At the LAK with a full core hole on r2SCAN geometries level, an O atom (neighbours Zn at 1.99 Å (which has 4 O), In at 2.13 Å (6 O), In at 2.21 Å (5 O), In at 2.31 Å (6 O)) in amorphous InGaZnO_x (In/Ga/Zn molar ratio 5/1/3) (no defects, quench #2, broadening = 1 eV, energy calibrated to expt. ZnO peak) (remark: not checked against measurements; a learned potential made the glass) shows a maximum cross-section σ_max of the 1st of 2 O K-edge absorption peaks of 1.02 Mb and a σ_abs at O K-edge peak 2 of 2 of 0.81 Mb.